Formula & Space group & Functional & Colour parameter L* & Colour parameter a* & CIELAB b* (+ yellow, − blue) & Chroma in the CIE L*a*b* colour space \\
\hline
Zn$_{2}$MgSr$_{2}$ & P4/mbm & r2SCAN meta-GGA & 80 & 14 & 2 & 14 \\